DFT results

We ran DFT-PBEsol on Li2BiNbO6 (R-3) and found that its ΔEf is -1.97 eV per atom.

When TiIn intermetallic (P4/mmm) is calculated with DFT-PBEsol (remark: doubtful: it includes the strain energy of another functional's geometry), the ΔEf is -0.20 eV per atom.